{"compound": "rock-salt cadmium oxide(001)", "system": "21.5 Å film", "method": "SevenNet-l3i5 (machine-learned potential)", "surface energy per unit area [J/m^2]": 0.52, "measured": "CdO (Fm-3m): mean surface energy 0.5 J/m² (rough surface enthalpy from heat of dissolution of powder, heat of solution calorimetry)"}
{"compound": "NbW3S8", "space_group": "Pmm2", "system": "As substitutional on S (site 3 of 4), 1 in 16", "method": "PBE+D3(BJ)", "remark": "doubtful", "density of states within about 0.4 eV of the Fermi energy [states/eV per atom]": 0.347}
{"compound": "silicon (Si)", "space_group": "Ia-3", "system": "(110) surface, 4.7 Å film, hydrogen-capped", "method": "PBEsol", "IP [eV]": 5.00}
{"compound": "HfMoN2", "space_group": "P-6m2", "method": "PBEsol", "lowest zone-center optical phonon frequency (negative if imaginary) [cm^-1]": 92.97}
{"compound": "CoNiSi4", "space_group": "R-3m", "system": "(11-20) surface, 3.8 Å film", "method": "LDA", "work function Φ [eV]": 4.81}
{"compound": "rutile ruthenium dioxide", "system": "neutral O self-interstitial, 24-atom cell, O-rich", "method": "PBE", "remark": "doubtful: it includes the strain energy of another functional's geometry", "formation enthalpy [eV]": 3.53}
{"compound": "ordered Ta0.25Nb0.75N(100)", "space_group": "Imm2", "system": "5.9 Å film", "method": "r2SCAN", "density of states within about 0.2 eV of the Fermi energy [states/eV per atom]": 0.550}
{"compound": "HPbOBr(100)", "space_group": "Pnma", "system": "10.9 Å film", "method": "r2SCAN", "EA [eV]": 3.54}
{"compound": "chromium thiophosphate (CrPS4)", "space_group": "C2/m", "system": "neutral Cr vacancy defect, 36-atom cell", "method": "r2SCAN+rVV10", "mean outward displacement of first-shell atoms from the defect site [angstrom]": 0.083, "displacement d_max of the most displaced host atom [angstrom]": 0.267}
{"compound": "InGa5As3Sb3", "space_group": "P3m1", "method": "LDA", "lattice parameter a [angstrom]": 4.162, "unit-cell parameter c [angstrom]": 20.61}
{"compound": "TiMoS3Se", "space_group": "P3m1", "method": "r2SCAN+D3(BJ)", "remark": "doubtful", "density of states within about 0.4 eV of the Fermi energy [states/eV per atom]": 0.162}
{"compound": "MnSb2F12", "system": "sheet", "method": "HSE06", "IP [eV]": 10.16}
{"compound": "ordered MgAl0.5In0.5", "space_group": "P2/m", "system": "neutral Al-on-Mg antisite (next to 4 Al, 2 In and 6 Mg), 32-atom cell, from the pure elements", "method": "LDA", "remark": "doubtful: it includes the strain energy of another functional's geometry", "formation enthalpy [eV]": 0.31}
{"compound": "Li3AgPd2H4", "space_group": "Amm2", "method": "r2SCAN", "formation energy from the elements [eV per atom]": -0.34}
{"compound": "2H-NbS2", "space_group": "P63/mmc", "system": "sheet, 2 layers", "method": "rev-vdW-DF2", "cleavage energy [J/m^2]": 0.51}
{"compound": "SrAg2Si2", "space_group": "I4/mmm", "system": "neutral Si self-interstitial, 25-atom cell", "method": "r2SCAN+SOC", "density of states within about 0.4 eV of the Fermi energy [states/eV per atom]": 0.236}